Computed values

Cr at the Σ11 (113)[1-10] symmetric tilt grain boundary in fcc Cu, one solute atom per 0.85 nm² | r2SCAN (remark: this method missed its lab check) | solute binding energy at the most stable site relative to a substitutional site in bulk Cu, negative if bound: -0.12 eV
Co at the coherent interface of Cu(111) with two sheets of h-BN, substituting on the most compressed Cu site, one solute atom per 0.66 nm², matched at 1:1 surface cells, rotated by 0°, BN strained by 0.7% and 0.7% | r2SCAN+rVV10 (remark: not checked against measurements; an idealized interface, with no sites tried inside the BN) | impurity segregation energy with respect to the substitutional position in bulk Cu (negative = attractive): 0.01 eV
Nb segregant at the N-terminated Cu(111)/WC-type TaN(0001) coincidence interface, substitutional solute on the Cu sublattice at 0.3 Å from the interfacial plane, 0.66 nm² per solute, 4:3 supercell matching, rotation 30°, in-plane strain in TaN of -0.6% and -0.6% | r2SCAN (remark: not checked against measurements; an idealized interface, with no sites tried inside the TaN; may depend strongly on the coverage; the two sides sheared, so it depends on the coverage) | impurity segregation energy with respect to the substitutional position in bulk Cu (negative = attractive): -2.95 eV
Se at the coincidence interface of Cu(111) with Ru(0001), substituting on the most compressed Cu site, one solute atom per 0.72 nm², matched at 13:12 surface cells, rotated by 16.1°, Ru strained by -2.7% and -2.7% | r2SCAN (remark: not checked against measurements; an idealized interface, with no sites tried inside the Ru) | impurity segregation energy with respect to the substitutional position in bulk Cu (negative = attractive): 0.04 eV
Sn at the coincidence interface of Cu(111) with two sheets of 2H-MoS2, substituting on the most open Cu site, one solute atom per 1.04 nm², matched at 19:12 surface cells, rotated by 6.6°, MoS2 strained by -0.2% and -0.2% | r2SCAN+rVV10 (remark: not checked against measurements; an idealized interface, with no sites tried inside the MoS2) | impurity segregation energy with respect to the substitutional position in bulk Cu (negative = attractive): 0.18 eV
Mg at the coincidence interface of Cu(001) with TiN(001), one solute atom per 0.83 nm², matched at 13:9 surface cells, rotated by 33.7°, TiN strained by 1.5% and 1.5% | RPBE (remark: not checked against measurements; an idealized interface, with no sites tried inside the TiN) | solute binding energy at the most stable site relative to a substitutional site in bulk Cu, negative if bound: -0.64 eV
indium segregated at the Cu(111)∥N-terminated wz-AlN(000-1) coincidence interface, substitutional solute on the Cu sublattice at 0.8 Å from the interfacial plane, 0.72 nm² per solute, 13:9 supercell matching, rotation 13.9°, in-plane strain in AlN of -2.2% and -2.2% | r2SCAN (remark: not checked against measurements; an idealized interface, with no sites tried inside the AlN; the cell's two interfaces act on each other across the thin layer) | impurity segregation energy with respect to the substitutional position in bulk Cu (negative = attractive): -0.77 eV
F at the coincidence interface of Cu(111) with Al-terminated α-Al2O3(0001), most stable interstitial site, one solute atom per 0.72 nm², matched at 13:4 surface cells, rotated by 13.9°, Al2O3 strained by -4.2% and -4.2% | r2SCAN (remark: not checked against measurements; an idealized interface, with no sites tried inside the Al2O3; the cell's two interfaces act on each other across the thin layer) | impurity segregation energy with respect to the substitutional position in bulk Cu (negative = attractive): -2.46 eV
Hf at the CSL interface of Cu(111) with two graphene layers, substituting for Cu 0.7 Å from the interface plane, one solute atom per 0.66 nm², matched at 12:13 surface cells, rotated by 16.1°, graphene strained by -1.5% and -1.5% | r2SCAN+rVV10 (remark: not checked against measurements; an idealized interface, with no sites tried inside the graphene) | impurity segregation energy with respect to the substitutional position in bulk Cu (negative = attractive): -0.67 eV